Calculated properties

dissociation of adsorbed Cu(CH3N(CH3)CH2C(CH3)O) into adsorbed Cu and adsorbed CH3N(CH3)CH2C(CH3)O on Al/Cu-terminated θ-CuAl2(101) was studied in rev-vdW-DF2 (remark: the saddle has no imaginary mode on a rigid slab; the barrier may be too low, as DFT didn't follow the whole path; an earlier saddle may be higher), where its Cu-O bond length in the transition state (breaking bond) equals 2.30 angstrom, its q_ads(TS), net Bader charge equals -2.08 e and its zero-point energy contribution to the forward activation barrier equals -0.01 eV.